{"formula": "monoclinic In4Al2NSbAs4", "sg": "Pm", "xc": "HSEsol", "mixing energy relative to In4Al2NSb5 and In4Al2NAs5 in the Pm structure [meV atom⁻¹]": 21.62}